- amorphous InGaZnO4 with 6.9 OH per nm², surface O atom (bonded to Ga, and to Si of the adsorbate; 1.0 Å below the adsorbate-free surface's top heavy atom) beside reacted SiCl4 (split into Cl3Si (on O) and Cl (on Ga)), coverage 0.86 per nm²: r2SCAN+rVV10 (remark: one small patch, and a learned potential made the glass; the surface is metastable, as it has a lower form; other products may be lower) interatomic distance between bonded O and Ga atoms 1.90 Å, interatomic distance of the O-Si bond (substrate to adsorbate) 1.58 Å
- amorphous oxide with a metal composition of In:Ga:Zn = 1:3:2, O atom (bonded to 3 In and 1 Zn at 1.97 to 2.26 Å), defect-free, quenched sample 4: LAK on r2SCAN geometries (remark: such values missed their lab check; a learned potential made the glass) ¹⁷O C_Q 2.33 MHz
- half-Heusler LiInSn (space group F-43m): PBEsol + Boltzmann transport with electron-phonon scattering (remark: the same calculation in r2SCAN missed its lab check on Hall coefficients for a constant mean free path) weak-field ordinary Hall coefficient at 295 K -61.3 ×10⁻¹⁰ m³/C, Hall mobility limited by electron-phonon scattering at T = 295 K 290 cm²/(V s)
- amorphous oxide with a metal composition of In:Ga:Zn = 4:1:1, In atom (neighbours O at 2.03, 2.04, 2.22 and 2.60 Å; H at 1.80 Å; nearest metal In at 3.32 Å; 1.8 Å from the defect) at an O vacancy holding one H (charge +1; as H on metal; the missing O was bonded to 4 In; nearest metals In at 2.0 Å, In at 2.1 Å, In at 2.2 Å, In at 2.8 Å and In at 3.7 Å): r2SCAN ΔSCF (remark: not checked against measurements; a learned potential made the glass; without the cell's charged background, about 0.2 eV higher per unit of positive charge) ΔBE(In 3d) relative to the In mean in the defect-free film 0.27 eV
- gaseous Rh(C4H6), name: (butadiene)rhodium: ωB97M-V without VV10//ωB97X-D3(BJ) (remark: not checked against measurements) α_iso (static, electronic) 12.2 Å^3
- GaAs (space group F-43m), ordered alloy with Sb on 1 of 4 As sites, neutral Ga4As3Sb cell of symmetry P-43m: RPBE average lattice parameter a referred to the host unit cell 5.930 Å
- gaseous AlMe2(SMe), name: (methanethiolato)dimethylaluminium: r2SCAN-D4//ωB97X-D3(BJ) (remark: not checked against measurements) ionisation energy (vertical) 8.86 eV, adiabatic ionization energy 8.44 eV, adiabatic electron affinity EA_ad 0.27 eV, vertical electron detachment energy of the anion 1.10 eV
- bimolecular gas-phase insertion step SiH2 + SiH(CH3)3 → CH3SiH2SiH(CH3)CH3: ωB97M-V//ωB97X-D3(BJ) (remark: this method missed its lab check on activation energies) enthalpy of the singlet transition state relative to the separated reactants at 298 K 43.6 kJ/mol